Formula; System; Method; Remark; Electric quadrupole coupling constant C_Q of the O-17 nucleus [MHz]
a-InGaZnO4 (cooling rate 3 K/ps); "O atom (bonded to 3 In; 2.63 Å from the defect) at an O vacancy holding two H (charge +2; as one H on metal and a hydroxyl; the missing O was bonded to 2 In and 1 Ga; nearest metals Ga at 1.9 Å, In at 2.0 Å, In at 2.3 Å, Ga at 3.3 Å and Zn at 3.6 Å)"; HSE06 on r²SCAN geometries; "such values missed their lab check; a learned potential made the glass"; 4.67